Computed values

With RPBE, we obtain for Nb diffusion along the coincidence interface of Cu(111) with β-Si3N4(0001) (matched at 9:1 surface cells, rotated by 0°, Si3N4 strained by -0.3% and -0.3%) (remark: the same calculation in r2SCAN missed its lab check; an idealized interface; may depend on the cell's width) an activation energy in the easiest direction minus the bulk value of -0.68 eV and a Qgb,min − Q_bulk + E_seg of -1.25 eV.